DFT results

At the GGA-PBEsol level, polar orthorhombic (Pca21) ZrO₂ with Y on 12.5% of the cation sites and compensating vacancies on 3.12% of the O sites ((001) film, equibiaxial strain +2%, one SQS realization, cell contents Zr₂₈Y₄O₆₂) (remark: not checked against measurements; a more distorted form of the stress-free polar phase is lower) shows an a-axis lattice parameter of 5.374 Å, a unit-cell parameter b of 5.191 Å and a unit-cell edge c of 5.074 Å.

According to CCSD(T)//ωB97X-D3(BJ), the gas-phase electron–WF₃Cl₂ collision process yielding the WF₃Cl⁺ fragment ion, a neutral Cl atom and 2 free electrons (remark: not checked against measurements) has a thermochemical reaction threshold ΔE(0 K) of 11.92 eV.

At the RPBE//rev-vdW-DF2 level, *Mo(NH₃)(OH) → *Mo(NH₃) + *OH on β-Mo₂N(001) (Mo/N-terminated) shows a reaction barrier measured from the adsorbed reactant of 0.69 eV.

According to PBE0-D3(BJ)//ωB97X-D3(BJ), the gas-phase ion-pair formation e⁻ + Ta(NEt)Cl3 → Ta(NEt)Cl2⁺ + Cl⁻ + e⁻ (remark: not checked against measurements) has a thermochemical reaction threshold ΔE(0 K) of 9.08 eV.

According to LAK on r2SCAN geometries, a Zn atom (bonded to 5 O; to 4 O without the defect; 3.52 Å from the defect) at an O vacancy (charge +2; the missing O was bonded to 1 Ga and 3 Zn; nearest metals Zn at 2.1 Å, Zn at 2.1 Å, Ga at 2.1 Å, Zn at 2.3 Å and Ga at 3.1 Å) in amorphous form of InGaZnO₄ (remark: such values missed their lab check; a learned potential made the glass) has a zinc-67 quadrupolar coupling C_Q of 16.3 MHz.

According to harmonic transition-state theory on optB88-vdW//rev-vdW-DF2, Al(CH₃)Cl₂* dissociation into AlCl₂* and CH₃* on W(110) (remark: the same calculation in rev-vdW-DF2 missed its lab check on barriers; no saddle, as the path falls straight to the products) has a log10(k_1/s⁻¹), forward step, T = 200 °C of 8.1, a log10(k_1/s⁻¹), forward step, T = 300 °C of 8.7, a log10(k_1/s⁻¹), forward step, T = 400 °C of 9.2 and a log10 of the reactive sticking probability at 300 °C of 0.0.

At the transition-state theory on rev-vdW-DF2//r2SCAN+rVV10 (no better than guessing on published processes) level, the initial uptake of MoOCl4 after the inhibitor bis(dimethylamino)dimethylsilane (100 Pa; a full layer wherever it stays) on bare W(110) versus amorphous SiO2 with 4.1 OH per nm² (precursor at 10 Pa) (remark: this method missed its lab check on sticking probabilities; first steps on ideal surfaces, not a film's selectivity; one patch of a glass that a learned potential made; the slab has a lower form; this approach missed its lab check on selectivity; uptake on W(110) is rough) shows a log10[uptake rate on W(110) / uptake rate on SiO₂] at 250 °C of 10.2.

According to r2SCAN+rVV10, the reaction Si-O + H2O → Si-OH + H-O of one molecule with one Si-O bond in amorphous La₂Si₂O₇ network (at one 1.62 Å bond picked for a low product, with the attacked Si bonded to 4 O, and the leaving O to 1 Si and 2 La at angles of 100° and 145° to the bond, with the molecule beside it, before it reacts) (remark: a learned potential made the glass; other bonds change too) has a Bader charge on the attacked Si atom of 3.22 e, a partial charge (Bader) on the leaving O of -1.55 e, a Bader charge on the O atom of the molecule of -1.34 e and a Bader charge on the transferred H atom of 0.67 e.

At the optB88-vdW//rev-vdW-DF2 level, the Langmuir–Hinshelwood step Zn(C₂H₅)₂F* + RuOF₃* → RuO(C₂H₅)F₃* + Zn(C₂H₅)F* on Ru(0001) (remark: the same calculation in rev-vdW-DF2 missed its lab check; further bonds break past the saddle) shows a transition-state energy relative to the separately adsorbed reactants of 0.66 eV.

According to r²SCAN, a Si dangling bond (backed by three Si, a centre of the Pb family) near the interface of model 2 of the SiO₂/Si(001) interface (1.1 Å on the Si side of interface 1, E_F − E_VBM(Si) = 0, against free H₂ molecules) (remark: one site in one model; not checked against measurements) has a formation energy starting from the H-saturated site, charge state q = +1 of 1.29 eV, a formation energy starting from the H-saturated site, charge state q = 0 of 1.02 eV and a formation energy starting from the H-saturated site, charge state q = -1 of 1.75 eV.

According to B3LYP-D4/C-PCM, the second transition state in the aqueous cleavage of the Si-O bond of Si(OH)2-O in the ring Si(OH)2O(Si(OH)2O)3 (a cluster model of SiO2) by HF2⁻ (3 further explicit waters, etchant at 1 mol/L, associative path; at this point: H transfer) has a Si(central)–O(leaving) bond length of 1.653 Å and an imag. freq. (abs. value) of 86 cm-1.

According to r2SCAN-D4//ωB97X-D3(BJ), the gas-phase dissociative electron attachment e⁻ + SiHBrI2 → SiHBrI⁻ + I (remark: not checked against measurements) has a thermochemical reaction threshold ΔE(0 K) of 0.41 eV.

At the rev-vdW-DF2//r2SCAN+rVV10 level, the reaction O-Zr(NMe2)3* → O-ZrH(NMe2)2* + MeN=CH2 (β-hydride elimination; following O-H* + Zr(NMe2)4 → O-Zr(NMe2)3* + HNMe2; the grafted Zr is bonded to one O and one OH of the surface) on α-cristobalite SiO₂(101) terminated by 4.9 non-geminal single silanol groups per nm² (1.63 nm² simulation cell) (remark: not checked against measurements) shows an activation energy barrier (E_a) of 1.60 eV, a ΔE‡_rev (adsorbed products) of 0.27 eV and an energetic span δE, max(E_j − E_i) with state j after state i, desorption included of 2.27 eV.

At the r²SCAN level, an extra In atom in hydrogenated amorphous silicon carbide (SiC:H) with 42% H (charge state 0, averaged over the lowest-energy site in each cell) (remark: the glass is a bond-switching model) shows a total magnetisation of 1 μ_B.

At the HSE level, interstitial H atom in the vicinity of the a-ZrO₂/a-Al₂O₃ interface (0.6 Å from interface 1 in a-Al₂O₃, bonded to 1 O for q = +1 and to 1 Al + 1 Zr for q = -1) (remark: one site in one model; the H stays a proton, with its electrons on the stack's own atoms; this method missed its lab check) shows a one third of the trace of the 91Zr hyperfine tensor A, atom with the most spin, charge state 0 of 62.1 MHz.

According to HSE06-D3(BJ) on r2SCAN+rVV10 geometries, a bilayer of α-In2Se3-type Ga2Se3 (fourfold side up) on α-In2Se3-type Ga2Se3 (fourfold side down) sliding from AbBcA BaCcB to AbBcA CbAaC stacking (stacking written from the bottom layer up, anion sites capitalized) (remark: not checked against measurements) has a change in the electrostatic potential step (top vacuum minus bottom vacuum) of -63.1 mV and a half the magnitude of the change in 2D out-of-plane polarization on switching of 0.279 pC/m.

According to GGA-PBEsol, Ge-doped polar orthorhombic (Pca2_1) Hf₀.₅Zr₀.₅O₂ with Ge on 6.25% of the cation sites and uncompensated vacancies on 3.12% of the O sites (σ = 0, single SQS configuration, Hf₁₅Zr₁₅Ge₂O₆₂) (remark: not checked against measurements) has an a-axis lattice parameter of 5.256 Å, a unit-cell parameter b of 5.022 Å and a unit-cell edge c of 5.087 Å.

According to DD-r2SCAN, the C_{Si}–V_{Si} center in diamond cubic Si (M_tot = 0 μ_B at q = 0, M_tot = 1 μ_B at q = -1) (remark: the spin is unsure; may be a broken-symmetry spin state) has a generalized coordinate change ΔQ, charge states 0/-1 of 0.90 amu^½ Å and a largest atomic displacement between the 0 and -1 charge states of 0.08 Å.

At the r2SCAN+rVV10 level, a substrate-free Hf₀.₅Zr₀.₅O₂ film with a thickness of 6 cation layers, cut parallel to the (100) plane of the polar Pca21 crystal (alternating hafnium and zirconium planes, polar along c, oxygen atoms added in peroxide form, 2 for every 26 Å² of each face) (remark: not checked against measurements; the k-mesh can miss a band edge) shows an IE (positive polar face) of 7.79 eV, a VBM depth below the vacuum level of the negative polar face of 7.94 eV, a depth of the conduction band minimum below the vacuum level of the positive polar face of 4.52 eV, an electron affinity of the negative polar surface of 4.67 eV and a calculated E_g (counting any surface states) of 3.28 eV.

At the r2SCAN-D4//ωB97X-D3(BJ) level, the gas-phase dissociative ionization e⁻ + C6H5Br → Ph + Br⁺ + 2 e⁻ (parent molecule: bromobenzene) shows a thermochemical reaction threshold ΔE(0 K) of 15.19 eV.

According to r²SCAN, interstitial C next to interstitial O in 4H-SiC (space group P63mc) (4H polytype, charge +1, Cs symmetry, local vibrational mode: the 3rd highest of 4) has a polar angle θ of the displacement relative to c (defect O) of 9 degrees.

According to optB86b-vdW on r2SCAN geometries, tungsten impurity atoms dissolved in cubic ZrN (space group Fm-3m) (element-rich limits at μ_i = μ_i(pure element) or where a vacancy formation energy reaches zero, other compounds neglected) (remark: not checked against measurements) has an equilibrium interstitial diffusion activation energy Q in the Zr-rich limit, measured from its lowest-energy site of 8.73 eV and an equilibrium interstitial diffusion activation energy Q in the N-rich limit, measured from its lowest-energy site of 11.55 eV.

At the HSE06 (partly with r2SCAN force constants) + T-matrix and Boltzmann transport level, the Liᵢ defect in alpha-Ga₂O₃ (direction-averaged, q = +1, n_def = 1e20 cm⁻³, carrier-phonon scattering not included) (remark: the same calculation in r2SCAN missed its lab check on dopants that give free carriers; the defect's scattering is probably a little low) shows a lattice thermal conductivity suppression (1 − κ_L/κ_L,0) at 300 K of 6.1 % and an increase in inverse thermal conductivity at 300 K of 4.4 m K/kW.

According to DD-PBE0 + transition-state theory with r2SCAN prefactors, V_O in amorphous In-Zn-O (In:Zn = 2:1 at. ratio) (168-atom supercell, sample 3) (remark: a learned potential made the glass; not checked against measurements; corrected for the glass's own relaxation; a lower path may be missing) has an activation energy of the defect's diffusivity at charge +2, 100 to 400 °C of 1.20 eV and a base-10 logarithm of the diffusivity prefactor D_0 in cm²/s in the +2 charge state, 100–400 °C of -0.4.

At the B2GP-PLYP-D3(BJ)//ωB97X-D3(BJ) level, the gas-phase dissociative ionization e⁻ + NHEt → CH2=NH⁺ + CH3 + 2 e⁻ (parent molecule: ethylaminyl radical) (remark: not checked against measurements) shows a thermochemical reaction threshold ΔE(0 K) of 10.66 eV.

At the scalar-relativistic r2SCAN level, a neutral As atom interacting with a neutral Zr atom in vacuum (unrestricted formalism, lowest electronic state obtained) shows a difference between the numbers of majority- and minority-spin electrons at 2.2 Å of 1.

According to r²SCAN, the Rh_{Hf} defect in monoclinic HfO₂ (space group P2₁/c) (M_tot = 1 μ_B at q = -4, M_tot = 0 μ_B at q = -5) (remark: one charge is never the lowest (negative U); such energies were too low in their lab check) has a Franck-Condon photoionization energy for electron release from charge -5 of 1.42 eV.

According to RPBE, H diffusion along the coincidence interface of Rh(111) with Al-terminated α-Al2O3(0001) (coincidence-site match of 3:1 surface cells, θ = 30°, Al₂O₃ strain -2.2%, -2.2%) (remark: the same calculation in r2SCAN missed its lab check; an idealized interface; the cell's two interfaces act on each other across the thin layer) has an Arrhenius activation energy for diffusion along [-101], including any point-defect formation term of 0.23 eV, an Arrhenius activation energy for diffusion along [1-21], including any point-defect formation term of 0.23 eV, an activation energy in the easiest direction minus the bulk value of -0.14 eV and a difference between grain-boundary and bulk activation energies plus segregation energy (lowest-barrier direction) of -0.16 eV.

At the ωB97M-V//ωB97X-D3(BJ) level, the gas-phase dissociative electron attachment e⁻ + GeMe3(NCO) → GeMe3⁻ + NCO (remark: not checked against measurements) shows a thermochemical reaction threshold ΔE(0 K) of 3.30 eV.

According to vdW-DF2, ZnEt2 adsorbed on bare Pt(111) (coverage 0.94 per nm², reacted: split into ZnC2H5 (on Pt) and C2H5 (on Pt), 1 Zn-C bond opened) (remark: the same calculation in r2SCAN+rVV10 missed its lab check) has a reactive chemisorption energy, gas-phase reference (negative = exothermic) of -2.33 eV.

According to LAK on r2SCAN geometries, a Zn atom (bonded to 4 O; 2.78 Å from the defect) at an O vacancy holding one H (charge -1; as H on metal; the missing O was bonded to 1 Ga and 2 Zn; nearest metals In at 1.6 Å, In at 1.8 Å, Zn at 1.9 Å, Zn at 3.5 Å and In at 3.6 Å) in amorphous In-Ga-Zn-O (In:Ga:Zn = 5:1:3) (remark: such values missed their lab check; a learned potential made the glass; it may ionize in a larger cell; metals trap two of the electrons, and in HSE06 such forms are almost never as stable as charge +1) has a zinc-67 quadrupolar coupling C_Q of 26.1 MHz.

According to r²SCAN, O_i in a TiN(001)/a-HfO₂/TiN(001) stack with 5.2 extra O atoms/nm² (4.3 Å from the outermost electrode plane at interface 1, in a-HfO₂, 8.6×10¹³ cm⁻²) (remark: one site in one model; includes a wider rearrangement of the stack; only one void was searched; not checked against measurements) has a formation energy at the metal gate Fermi level, chemical potential from O₂ molecules of -2.12 eV.